Q: What does DFT (r2SCAN) give for a Ga atom (bonded to 4 O; 2.23 Å from the defect) at an O vacancy (charge +2; the missing O was bonded to 1 In, 2 Ga and 1 Zn; nearest metals Ga at 2.2 Å, Ga at 2.2 Å, In at 2.3 Å, Zn at 2.7 Å and In at 3.3 Å) in glassy InGaZnO₄ (remark: not checked against measurements; a learned potential made the glass; without the cell's charged background, about 0.2 eV higher per unit of positive charge; with the core hole its sign may differ)?
A: The Ga 1s binding energy shift without final-state effects, relative to the Ga average in the defect-free film is -0.01 eV and the initial-state Ga 1s core-level binding energy shift relative to the same atom in the defect-free structure is -0.09 eV.